Calculated properties

compound & space group & case & theory & result \\
\hline
NbS2 & R-3m & at 0.5 GPa & r2SCAN+D3(BJ) & density of states within about 0.2 eV of the Fermi level 0.607 states/eV per atom; mean Fermi velocity 4.445 10⁵ m/s \\
monoclinic Ru3Co2Al5 & P2/m & - & HSE & density of states within about 0.2 eV of the Fermi level 0.285 states/eV per atom \\
triclinic KLaIn2I5Cl & P1 & - & HSE & calculated smallest direct gap 3.483 eV \\
KGeP & P3m1 & - & GGA-PBEsol & elastic Debye temperature 308.5 K \\
orthorhombic ordered Ge0.5Si0.5O2 & Cmmm & -1% equibiaxial strain in (001) & rigid-ion Morse (force field) & energy relative to the unstrained cell 2.733 meV/atom; mean in-plane stress, positive in tension -5.053 GPa \\
rhombohedral ZnAl4As4S & R3m & - & r²SCAN & volume 22.3 Å³ per atom \\
Ga5Sb3Se3 & Pmm2 & on the lattice of Al5Sb3Se3 & r2SCAN+SOC & calculated band gap 0.39 eV \\
Ag2Cu2TiTe4 & I-42m & -0.75% biaxial strain in the (001) plane & PET-MAD-S 1.6 (machine-learned potential) & lowest optical phonon at the zone centre (negative if imaginary) 42.85 cm⁻¹ \\